1. CsTbCdTe3 (space group No. 63), T/K = 300: r2SCAN+rVV10 ω at 50% κph accumulation 31 1/cm, ω at 90% κph accumulation 78 1/cm
2. Na2ZnGe2Se6 (space group No. 140), T/K = 300: r2SCAN+rVV10 a-axis lattice thermal conductivity 0.73 W m⁻¹ K⁻¹, κL along b 0.73 W m⁻¹ K⁻¹, lattice part of the thermal conductivity along c 1.6 W m⁻¹ K⁻¹
3. Pb2ZrTiO6 (space group No. 99), electron carriers: r2SCAN with spin–orbit coupling 600 K Seebeck coefficient when doped to 1e+18 carriers per cubic centimeter -597 μV/K, 600 K Seebeck coefficient when doped to 1e+19 carriers per cubic centimeter -404 μV/K, 600 K Seebeck coefficient when doped to 1e+20 carriers per cubic centimeter -242 μV/K, 600 K Seebeck coefficient when doped to 1e+21 carriers per cubic centimeter -108 μV/K
4. BaAu2GeTe4 (space group No. 23), electron carriers: HSE06 with spin–orbit coupling maximum power factor per unit relaxation time (PF/τ) for Seebeck magnitudes ≥ 100 μV/K at 900 K 9.9 ×10¹⁰ W/(m K² s)